Calculated properties

| formula | method | remark | BDE at 298 K [kJ/mol] |
|---|---|---|---|
| gas-phase reaction Si(OMe)3(OAc) → Si(OMe)3 + OAc | CCSD(T)//PBE0-D3(BJ) | not checked against measurements; the program warned about an electronic state | 534.7 |
| the gas-phase reaction Os(CO)4 → Os(CO)3 + CO | r2SCAN-D4//PBE0-D3(BJ) | this method missed its lab check | 230.4 |